First-principles data

## NiNa4TeO6 (P-1)
r²SCAN+U results
second-order elastic constant C45: -6.3 GPa
second-order elastic constant C46: 0.7 GPa
second-order elastic constant C56: 4.2 GPa

## V3ZrO9 (Cc)
r²SCAN+U results
electron effective mass in a direction tilted 2 degrees from the c axis: 1.1 m0
me* at 2° from the (100) plane normal: 1.3 m0
me* along b: 1.6 m0

## Cd4LiF10 (C2/m)
r2SCAN meta-GGA results
first-neighbor distance r(F–F): 1.93 Å
closest Li–F contact distance: 1.96 Å
closest Cd–F contact distance: 2.33 Å

## In2BePo4 (I-4)
HSE06 hybrid DFT results
calculated direct gap Eg^dir: 0.86 eV
calculated band gap including spin-orbit coupling: 0.00 eV